DFT results

the barium gallium selenide BaGa2Se4 [I4/m] was studied in DFT-PBEsol, where its ΔHf equals -1.01 eV/atom.
Within SCAN, Ba4Ge2SeS7 [P1] (remark: doubtful: it includes the strain energy of another functional's geometry) is found to have a ΔHf of -1.69 eV/atom.
intermetallic Ir2NiAu2 [R-3m] was studied in DFT-PBEsol, where its ΔHf equals 0.20 eV/atom.
GaSiIO6 [P312] was studied in DFT-r2SCAN, where its ΔHf equals -1.27 eV/atom.
Within r2SCAN+SOC, intermetallic CaScPt2Al [I-4m2] (remark: doubtful: it includes the strain energy of another functional's geometry) is found to have a ΔHf of -1.10 eV/atom.
intermetallic Y4MoAl3 [I4/mmm] was studied in DFT-HSE06 (remark: doubtful: it includes the strain energy of another functional's geometry), where its ΔHf equals -0.28 eV/atom.
Within DFT-PBEsol, ordered Ba0.5Sr0.25Ca0.25Te [Cmmm] is found to have a ΔHf of -1.67 eV/atom.
Within PET-OMAD-S (machine-learned potential), the calcium cadmium hydride Ca2CdH6 [Fm-3m] is found to have a ΔHf of -0.23 eV/atom.
ordered Ga0.25Al0.75Sb0.75As0.25 [Pmm2] was studied in DFT (LDA), where its ΔHf equals -0.18 eV/atom.
Bi3YO4Se2 [Amm2] was studied in DFT-PBEsol, where its ΔHf equals -1.55 eV/atom.
Ca2SnGeAs4 [I-4] was studied in PET-MAD-S 1.6 (machine-learned potential), where its ΔHf equals -0.60 eV/atom.
intermetallic YAu2Mg2 [I4/mmm] was studied in r2SCAN+SOC, where its ΔHf equals -0.70 eV/atom.
Al3W3Nb2TaTi3 [Cmm2] was studied in DFT-HSE06, where its ΔHf equals -0.26 eV/atom.
In3Au6BiSb2 [P1] was studied in mBEEF (remark: doubtful: it includes the strain energy of another functional's geometry), where its ΔHf equals -0.20 eV/atom.
Ba3La3AlGa2Si3 [C2] was studied in DFT-HSE06, where its ΔHf equals -0.54 eV/atom.
Within r2SCAN+rVV10, intermetallic ZrRhNiGa [F-43m] is found to have a ΔHf of -0.69 eV/atom.